Li2VNbO6 in R3, on the lattice of Li2TaNbO6 by MS2 -> computed E_gap 2.76 eV
Ca3Ag3P2Bi in P-6 by PET-OMat-S (machine-learned potential) -> elastic modulus C44 31.63 GPa, Poisson's ratio from the Hill-averaged bulk and shear moduli 0.268, isotropic aggregate VP 4.031 km/s, polycrystalline transverse sound velocity 2.270 km/s, Debye temperature from elastic constants 266.3 K